DFT results

r2SCAN+rVV10 run on rhombohedral Ba₉Y₂Si₆O₂₄ (space group R3̄) finished: volume = 15.5 Å³ per atom
r2SCAN+rVV10 run on AgIn3P2Se2 (space group P-4m2) finished: density = 5.26 g/cm³, energy above competing phases = 12 meV/atom, cohesive energy = 3.37 eV/atom